{"formula": "vapor-phase conversion of TaH₃(CH₃O)₂ and AlH₃ into TaH₄(CH₃O) and AlH₂(CH₃O) by exchange of ligands", "xc": "ωB97X-D3(BJ)", "Ta-H distance (new bond in the first product) [Å]": 1.75, "Ta-H Mayer bond order (new bond in the first product)": 0.97, "Hirshfeld charge on the Ta in the first product [e]": 0.60, "Al-O distance (new bond in the second product) [Å]": 1.69, "Al-O Mayer bond order (new bond in the second product)": 1.17, "Hirshfeld charge on the Al in the second product [e]": 0.56}
{"formula": "gas-phase protolysis TaHCp2Cl2 + HCl → TaCp2Cl3 + H2", "xc": "ωB97X-D3(BJ)", "Ta-H distance (reacting bond in the first reactant) [Å]": 1.72, "Ta-H Mayer bond order (reacting bond in the first reactant)": 0.82, "Hirshfeld charge on the Ta in the first reactant [e]": 0.43, "H-Cl distance (reacting bond in the second reactant) [Å]": 1.28, "H-Cl Mayer bond order (reacting bond in the second reactant)": 0.99}